Br₈Na₂SrU (space group P2/m) by r2SCAN+U -> electron density of states mass 7.5 m_e, effective density of conduction states at 300 K 5.2e+20 per cm³, distance to the next conduction band of its spin 0.00 eV, distance to the conduction bottom of the other spin 1.01 eV, hole mass 7.8 m_e, hole density of states mass 4.2 m_e